DFT results

Calculations on the BaRu₂Ge₂ (010) surface (Fddd) (7.9 Å film) with DFT-HSE06 yield a work function of 3.81 eV.

With optPBE-vdW, we obtain for the Pu₂Ni₂Sn (100) surface (P4/mbm) (10.5 Å film) (remark: not the ground state) a work function of 3.22 eV.

Calculations on the YCu₃P₂ (001) surface (C2/m) (19.0 Å film) with DFT-HSE06 yield a work function of 2.44 eV.

With HSE12s+SOC, we obtain for the MgPt₂Al (110) surface (P4/mmm) (10.2 Å film) a work function of 4.51 eV.

With rMS-RPBEl, we obtain for the (001) surface of Ni4Au2Si7 (C2/m) (14.9 Å film) a work function of 4.74 eV.

With DFT-HSE06, we obtain for the SrHfPt (100) surface (P4/nmm) (11.7 Å film) a work function of 3.06 eV.

Calculations on the YPdNiIn (110) surface (F4̄3m) (7.0 Å film) with DFT-HSE06 yield a work function of 3.63 eV.

With DFT-HSE06, we obtain for the Cr₃Pd₂ (110) surface (I4/mmm) (7.8 Å film) (remark: doubtful: the cells may be in different spin or electronic states, so their differences needn't come from the stated change) a work function of 4.88 eV.